[DFT-PBE] cubic CsO4Cl, biaxial ε∥ = +3.6%, (111) plane: frequency of the lowest Γ-point optical mode (negative values denote imaginary frequencies) = -30.29 cm⁻¹
[DFT-PBE] CuPt-ordered GaP0.5As0.5 [R3m]: frequency of the lowest Γ-point optical mode (negative values denote imaginary frequencies) = 69.04 cm⁻¹
[DFT (LDA)] hexagonal TiGeC2 [P63mc], +1.6% equibiaxial strain in (0001), other strain components zero: frequency of the lowest Γ-point optical mode (negative values denote imaginary frequencies) = 84.28 cm⁻¹
[SevenNet-0 (machine-learned potential)] tetragonal BSbO4 [I41/amd]: frequency of the lowest Γ-point optical mode (negative values denote imaginary frequencies) = 166.1 cm⁻¹
[GFN1-xTB (tight binding)] TaSi3C4 [P3m1]: frequency of the lowest Γ-point optical mode (negative values denote imaginary frequencies) = 79.53 cm⁻¹
[PET-OMat-S (machine-learned potential)] AlTa2IrCo8 [Cm]: frequency of the lowest Γ-point optical mode (negative values denote imaginary frequencies) = 87.96 cm⁻¹
[PET-OMat-S (machine-learned potential)] CdZnSe2 [P63mc], -1.5% biaxial strain in the (0001) plane: frequency of the lowest Γ-point optical mode (negative values denote imaginary frequencies) = 31.61 cm⁻¹
[MACE-MPA-0 (machine-learned potential)] orthorhombic ordered Sn0.5Ge0.25Si0.25O2 [Pmmm]: frequency of the lowest Γ-point optical mode (negative values denote imaginary frequencies) = 30.58 cm⁻¹
[DFT-r2SCAN] tetragonal ordered Mg0.5Cd0.5Te [P4/mmm], under uniaxial strain of -1% in the [001] direction: frequency of the lowest Γ-point optical mode (negative values denote imaginary frequencies) = 31.21 cm⁻¹
[PET-MAD-S 1.6 (machine-learned potential)] orthorhombic Li3GeC2 [Imm2]: frequency of the lowest Γ-point optical mode (negative values denote imaginary frequencies) = -110.4 cm⁻¹
[DFT-PBE] tetragonal NaBiF2Br2 [P4mm], +2% equibiaxial strain in (001), other strain components zero: frequency of the lowest Γ-point optical mode (negative values denote imaginary frequencies) = -67.22 cm⁻¹
[DFT-r2SCAN] cubic Na3PSe4 [I-43m], lattice fixed to that of Na3SbSe4: frequency of the lowest Γ-point optical mode (negative values denote imaginary frequencies) = 51.77 cm⁻¹
[DFT-PBEsol] PtTe2, nanosheet: frequency of the lowest Γ-point optical mode (negative values denote imaginary frequencies) = 131.9 cm⁻¹
[DFT (LDA)] trigonal Sn2GeC [P3m1]: frequency of the lowest Γ-point optical mode (negative values denote imaginary frequencies) = 42.79 cm⁻¹
[PET-MAD-S 1.6 (machine-learned potential)] trigonal Zr4Mo2CN [P-3m1]: frequency of the lowest Γ-point optical mode (negative values denote imaginary frequencies) = -59.45 cm⁻¹
[DFT-PBEsol] tetragonal ordered Cd0.5Zn0.5S [P-4m2], at 3 GPa: frequency of the lowest Γ-point optical mode (negative values denote imaginary frequencies) = 58.17 cm⁻¹, average high-frequency dielectric constant = 6.233, directionally averaged long-wavelength refractive index = 2.497